We ran r2SCAN meta-GGA on Sb on Cu's site in CuAl2 (space group I4/mcm) (remark: not checked against measurements) and found that its solution energy (against bulk Sb and bulk Cu) is 2.57 eV.
When the bound P–vacancy pair, with the vacancy on the Si site, in TiSi (space group Pnma) (P with 2 Si and 7 Ti neighbors, incl. Si vacancy formation, μ_P from PH$_{3}$ with H$_{2}$ as product, μ_Si from pure Si) is calculated with PBEsol on rescaled r2SCAN geometries (remark: not checked against measurements), the solution energy (without zero-point energy) is -0.58 eV and the solution energy (with zero-point energy from r2SCAN) is -0.75 eV.
We ran PBEsol on r2SCAN geometries on yttrium on the platinum site in PtAl$_{2}$ (space group Fm$\bar{3}$m) (remark: not checked against measurements) and found that its solution energy (against bulk Y and bulk Pt) is 3.15 eV.
When scandium on the zirconium site in ZrC (space group Fm$\bar{3}$m) is calculated with PBEsol on r2SCAN geometries (remark: not checked against measurements), the solution energy (against bulk Sc and bulk Zr) is 1.01 eV.
When silicon on the boron site in HfB$_{2}$ (space group P6/mmm) is calculated with PBEsol on r2SCAN geometries (remark: not checked against measurements; may not be converged with the cell's size), the solution energy (against bulk Si and bulk B) is 2.66 eV.
When one W interstitial in organosilicate glass (SiCOH) with one CH3 per Si (charge state q = +2, electron chemical potential at midgap, average over the cells' most stable sites) is calculated with PBEsol on r2SCAN geometries (remark: not checked against measurements; the glass is a bond-switching model), the solution energy (against bulk W) is 7.73 eV and the solution energy (against a free W atom) is -1.41 eV.
When an isolated Co atom dissolved in bond-switching-generated amorphous SiO$_{2}$ of standard density (q = 0, average of the lowest-energy sites of the cells) is calculated with PBEsol on r2SCAN geometries (remark: not checked against measurements; the glass is a bond-switching model), the solution energy (against bulk Co) is 3.74 eV and the solution energy (against a free Co atom) is -2.08 eV.
When nickel on the boron site in NbB$_{2}$ (space group P6/mmm) is calculated with optB86b-vdW on r2SCAN geometries (remark: not checked against measurements), the solution energy (against bulk Ni and bulk B) is 0.04 eV.